| Crystal | Space group | Case | Functional | Remark | Relative energy (lowest-energy step site set to zero) [eV] |
|---|---|---|---|---|---|
| Ru | P63/mmc | adsorbed atomic C on the (0001) surface, unreconstructed, with the A step (close-packed, with a square microfacet), on the vicinal (01-19) surface with terraces 10.5 Å wide on average, between A and B steps in turn, one C per 8.1 Å of step, with C at the step, bonded to 1 Ru of the step's edge | PBEsol | not checked against measurements; on a coarse k-mesh; may be a saddle | 2.44 |